DFT results

| crystal | system | theory | remark | ΔE relative to the polar state [meV per 10-atom cell] |
|---|---|---|---|---|
| a CuInP2S6-type monolayer of CuAlP2Se6 | in a form with no polar shift, on the polar form's lattice | r2SCAN+rVV10 | not checked against measurements | 60.16 |
| a CuInP2S6-type monolayer of CuSbP2S6 | in a form with the mobile ion in the middle plane, moved towards the phosphorus, on the polar form's lattice | DFT (r2SCAN) | not checked against measurements | 276.21 |
| CuInP2S6-type monolayer of CuInP2Se6 | nonpolar phase at the polar phase's lattice constants, under -1% biaxial strain | r2SCAN+rVV10 | not checked against measurements | 83.31 |
| a CuInP2S6-type monolayer of AgSbP2S6 | in a form with no polar shift, on its own relaxed lattice | DFT (LDA) | not checked against measurements | 13.43 |
| CuInP2S6-type monolayer of CuGaP2S6 | without the polar distortion, lattice held at that of the polar form | DFT (PBEsol) | not checked against measurements | 188.37 |